Calculated properties

Calculations on the aqueous reaction in which F⁻ breaks the Ge-Ge bond of the Ge model cluster Ge(GeH3)2F-GeH3 (3 further explicit waters, etchant at 1 mol/L, associative path) with LC-ωPBE-D3(BJ)/SMD//B3LYP-D4 (remark: this method missed its lab check; no saddle was found, so a constrained structure stands in for it; in ωB97M-V/SMD it lies below a neighboring minimum, so is no barrier from that side) yield a Gibbs free energy of the first transition state (Ge-F bond formation) relative to the separated reactants at 25 °C of 32.0 kJ/mol.
With DFT (r2SCAN), we obtain for Mo substituting for Cd in hawleyite (cadmium sulfide) a closest molybdenum–sulfur distance, charge state +2 of 2.33 Å, a Mo dopant offset from the lattice site at q = +2 of 0.03 Å, a closest molybdenum–sulfur distance, charge state +1 of 2.39 Å and a Mo dopant offset from the lattice site at q = +1 of 0.08 Å.
With DFT (PBEsol), we obtain for Ag_6 cluster adsorbed on Al(111) (unreacted with the surface) (remark: the same calculation in r2SCAN+rVV10 missed its lab check; a larger cell may hold a lower, longer shape) an energy of the heaped or upright form less the flat-lying form of 0.42 eV.
Calculations on an intermediate complex in the ligand exchange Hf(CH3O)4 + BH3 → HfH(CH3O)3 + BH2OCH3 in the gas phase (singlet, with both the old and the new bonds) with r2SCAN-D4//ωB97X-D3(BJ) (remark: not checked against measurements) yield an enthalpy minus the summed enthalpies of the isolated reactants, all at 298 K of -140.5 kJ/mol.
With r2SCAN+rVV10, we obtain for one Kr atom in SiBCN glass (H atomic fraction 8%, model stoichiometry Si28B24N54C8H10) (at one cell's bottleneck, in a ring of 8 Si, 3 B and 11 N atoms, centred 1.94 Å from the nearest atom of the undisturbed glass, closest contact Kr to H 2.37 Å, at the transition state) (remark: the glass is a bond-switching model) a Bader charge on Kr of 0.00 e, a largest single-atom displacement of the glass network of 0.75 Å and an energy cost of deforming the glass of 0.79 eV.
With HSE06 on r2SCAN geometries, we obtain for an O atom (bonded to 1 In, 2 Ga and 1 Zn at 1.86 to 2.26 Å) in amorphous oxide with a metal composition of In:Ga:Zn = 1:3:2 (defect-free, quenched sample 3) (remark: such values missed their lab check; a learned potential made the glass) a nuclear quadrupole coupling constant C_Q of ¹⁷O of -2.77 MHz.
With r2SCAN+rVV10, we obtain for monoclinic HfO2, space group P21/c, doped with scandium (6.25% of cation sites) and containing 1.56% compensating oxygen vacancies (clamped to the polar phase's (111) plane at -2% biaxial strain, in its own lowest orientation, one quasi-random Hf30Sc2O63 cell) (remark: the monoclinic phase is strongly distorted) a mean Z* of Sc of 3.93 e, a mean Z* of Hf of 5.14 e and a mean Z* of O of -2.57 e.
With B2GP-PLYP-D3(BJ)//ωB97X-D3(BJ), we obtain for the electron-induced heterolytic dissociation Fe(CO)3(OH2) → Fe(CO)3⁻ + H2O⁺ in the gas phase (remark: not checked against measurements; spin-contaminated; a ground state's spin is unsure) a thermochemical onset at 0 K of 11.30 eV.
With scalar-relativistic PBE0, we obtain for a neutral Tl atom interacting with a second neutral Tl atom in vacuum (lowest electronic state found, relative to the separate atoms) (remark: not checked against measurements) an interaction energy ΔE_int at 0.45 Å of 8446.2 eV, an interaction energy ΔE_int at 0.5 Å of 5906.3 eV, an interaction energy ΔE_int at 0.6 Å of 3147.0 eV, an interaction energy ΔE_int at 0.7 Å of 1800.8 eV, an interaction energy ΔE_int at 0.8 Å of 1070.5 eV and an interaction energy ΔE_int at 0.9 Å of 657.9 eV.
With DFT (r2SCAN), we obtain for oxygen interstitial in a-InGaZnO4 (charge 0, as a peroxide ion, with O bonded to Ga at 1.86 Å, Ga at 2.25 Å, and O bonded to Zn at 1.92 Å) (remark: a learned potential made the glass) a bond distance R_O–O of 1.496 Å, an ω_max of the defect (harmonic, host fixed) of 860 1/cm and an average partial charge of that oxygen from Bader analysis of -0.71 e.
Calculations on the aqueous reaction HF + Si(OH)3(OAl(OH)2(H2O)) → Si(OH)4 + AlF(OH)2(H2O) (undissociated molecules at 1 mol/L in pure water, no explicit solvent) with r2SCAN-D4/SMD//B3LYP-D4 (remark: checked against only a few measurements; the continuum hydrates HF too weakly) yield a change in Gibbs energy on reaction at 25 °C of -40.5 kJ/mol.
Calculations on a freestanding 1.22 nm thick membrane with (100) surface orientation, made of AlPt (space group P213) (10 atomic layers, both faces Al/Pt-terminated and cut 0.92 Å above the next Al/Pt layer) with PBEsol on rescaled r2SCAN geometries (remark: this method missed its lab check on elements' work functions) yield an electron work function of 4.54 eV.
With RPBE, we obtain for diffusion of the Al self-interstitial along the (211) twin boundary in θ-CuAl2 (remark: not checked against measurements; the defect's lowest form includes an antisite, and might come apart) a ΔE_seg (reference: same defect in bulk CuAl2, negative = segregation favored) of -0.59 eV.
Calculations on Nb7P4 (space group C2/m) (r2SCAN structure, axes b < c < a) with r2SCAN + spin-orbit coupling + Boltzmann transport with a constant mean free path (remark: not checked against measurements) yield a three-axis-averaged transverse orbital Δρ/ρ(0) at Bℓ = 100 T nm (ℓ the mean free path) of 5.1 %, a three-axis-averaged transverse orbital Δρ/ρ(0) at Bℓ = 1000 T nm (ℓ the mean free path) of 96 %, an ordinary (orbital) longitudinal magnetoresistance averaged over three axes at a field–mean-free-path product of 100 T nm of 3.0 % and an ordinary (orbital) longitudinal magnetoresistance averaged over three axes at a field–mean-free-path product of 1000 T nm of 44 %.
With DFT (r2SCAN), we obtain for BaAl2Si2 (space group Pnma) (r2SCAN structure, axes b < a < c) (remark: its Fermi surface is small, so slight doping could change this greatly) an average carrier speed at the Fermi level of 3.78 ×10⁵ m/s.
Calculations on NMe3 adsorbed on bare W(110) (coverage 0.88 per nm², intact) with rev-vdW-DF2 (remark: the same calculation in r2SCAN+rVV10 missed its lab check) yield an adsorbate binding energy Eb (more negative = stronger binding) of -1.23 eV.
With HSE06 (partly with r2SCAN force constants) + T-matrix and Boltzmann transport, we obtain for a substitutional Co atom in silicon (Si) (neutral, 1 unpaired electron, 1e20 defects/cm³) (remark: the same calculation in r2SCAN missed its lab check; leaves out scattering by the defect's spin or reorientation; rough, as its electronic state depends on the k-points) a reduction in lattice thermal conductivity at 300 K of 73 % and an increase in inverse thermal conductivity at 300 K of 15 m K/kW.
Calculations on TaPd2 (space group Immm) ((101) top surface, current in that plane and perpendicular to [010], single crystal with fully diffuse surfaces) with r2SCAN + a Boltzmann size-effect model (remark: not checked against measurements; its bulk resistivity comes from a calculation that missed its lab check) yield an electrical resistivity as a 5 nm thin film at 295 K of 48.9 micro-ohm cm, an electrical resistivity as a 10 nm thin film at 295 K of 38.7 micro-ohm cm and an electrical resistivity as a 20 nm thin film at 295 K of 33.4 micro-ohm cm.
With PBE0-D3(BJ)//ωB97X-D3(BJ), we obtain for the gas-phase ion-pair formation e⁻ + In(CH2Ph)Cl2 → InCl2⁻ + CH2Ph⁺ + e⁻ (remark: not checked against measurements) a thermochemical onset at 0 K of 6.11 eV.
With HSE06 on r2SCAN+rVV10 geometries, we obtain for Pca2_1 Hf0.5Zr0.5O2:(Gd,Ga) with 3.12% Gd and 3.12% Ga on the cation sublattice and 1.56% charge-compensating V_O on the O sublattice (stress-free, one quasi-random Hf15Zr15GdGaO63 cell, uniform polarization reversal with oxygen crossing the cation planes, through Pbcm) (remark: not checked against measurements) a transition-state energy for polarization switching, relative to the initial polar state of 164.4 meV per formula unit.
Calculations on a neutral Na atom interacting with a neutral Xe atom in vacuum (lowest electronic state found, spin-unrestricted) with scalar-relativistic r2SCAN yield a net number of unpaired electrons at 0.7 Å of 1, a net number of unpaired electrons at 0.8 Å of 1, a net number of unpaired electrons at 0.9 Å of 1, a net number of unpaired electrons at 1 Å of 1, a net number of unpaired electrons at 1.1 Å of 1 and a net number of unpaired electrons at 1.2 Å of 1.
With ωB97M-V//r2SCAN+rVV10, we obtain for the reaction O-SiMe2(NMe2)* + H → O-SiMe(NMe2)(CH2)* + H2 (hydrogen abstraction by a radical; following O-H* + SiMe2(NMe2)2 → O-SiMe2(NMe2)* + HNMe2; the grafted Si is bonded to one O of the surface) on α-cristobalite SiO2(101) with 4.9 single silanols per nm² (1.63 nm² cell) (remark: not checked against measurements) a ΔE_ads before reaction (negative if bound) of 0.02 eV, a reaction energy after desorption of the gaseous product, relative to the separated reactants of 0.02 eV, a reaction energy from separated reactants to adsorbed products, before desorption of -0.07 eV and a desorption energy of the gaseous product of 0.08 eV.
Calculations on the band of the symmetric Mo-Cl stretch of Cl bonded to Mo (one mode per cell) at the reacting site before the step N-MoCl4* + NH3 → N-MoCl3(NH2)* + HCl (earlier: MoCl5 binds at N-H and loses Cl as HCl; one surface proton had also moved) on β-Si3N4(0001) with 6.0 NH2 and 6.0 NH per nm² (1.5 nm² cell) with r2SCAN+rVV10 yield a bond length averaged over the stretching bonds of 2.351 Å and an axial component of the bond's Cartesian interatomic force constant of 9.0 eV/Å².
Calculations on MoF5 (space group C2/m) with optB88-vdW//rev-vdW-DF2 (remark: not checked against measurements; has imaginary modes; open d shells are described poorly without a U) yield a formation energy from the elements of -2.62 eV per atom. In the lab, it shows a formation enthalpy of -1385 kJ/mol.